DFT results

CuB2C8N8 (copper(II) tetracyanoborate), isolated sheet by GGA-PBEsol → highest spin magnetic moment among all atomic sites 0.681 μ_B
delafossite CuAlO2 (R-3m) by HSE → calculated minimum direct energy gap 3.998 eV
tetragonal Pd3CuZn2 (P4/mmm), Vac(Cu) (q = 0), 24 atoms per supercell by LDA → density of states N(E) averaged over approximately EF ± 0.4 eV 0.282 states/eV per atom
Ta6Mo (R-3m), W substituting for Ta (next to 3 Mo and 11 Ta), 1 in 24 by MACE-MPA-0 (machine-learned potential) → substitution energy E_sub 0.03 eV
trigonal Ti3Ta3C4Si2 (P-3m1), Vac(Ta) (q = 0) (6-fold site), 48 atoms per supercell by HSE → density of states N(E) averaged over approximately EF ± 0.4 eV 0.240 states/eV per atom
trigonal VPt3S8 (P-3m1), Fe(Pt) (site 1 of 2), 1/9 substitution by vdW-DF-cx (remark: doubtful: it includes the strain energy of another functional's geometry) → substitution energy E_sub 0.12 eV
Cu5Al4 (I4/mmm), (110) surface, 16.7 Å film by r2SCAN+rVV10 → density of states N(E) averaged over approximately EF ± 0.2 eV 0.326 states/eV per atom
tetragonal MoIr5Al4 (P4/mmm), Vac(Ir) (q = 0) (site 3 of 3), 40-atom supercell, referenced to the pure elements by optB86b-vdW (remark: doubtful: it includes the strain energy of another functional's geometry) → defect formation enthalpy ΔHf 1.47 eV
cubic Sc6In2N (Fm-3m), Kr(i) (q = 0), 36-atom supercell, referenced to the pure elements by HSE (remark: doubtful: it includes the strain energy of another functional's geometry) → defect formation enthalpy ΔHf 6.35 eV
Cu2SiSe3 (Imm2), neutral Ar interstitial, 30-atom cell by r²SCAN → maximum atomic displacement in the host lattice 1.063 Å
Sc2O (I41/amd), (110) surface, 10.8 Å film by GGA-PBEsol → electron work function 3.16 eV
NaMgLaTeO6 (P21/m), Cs substituting for Na, 1 in 4 by r²SCAN → substitution energy E_sub 1.19 eV
NbVW2Ti4C8 (C2/m) by r²SCAN → formation energy -0.70 eV atom⁻¹
TiNi3Zn2 (P4/mmm) by r²SCAN → calculated band gap 0.00 eV
rhombohedral Ag3Cu2 (R-3m), (11-20) surface plane, 11.1 Å thick film by r2SCAN+D4 → density of states N(E) averaged over approximately EF ± 0.2 eV 0.323 states/eV per atom
TaS2 (tantalum disulfide), N(S) in a sheet, x_N = 12.5% by LDA (remark: doubtful) → electron work function 5.31 eV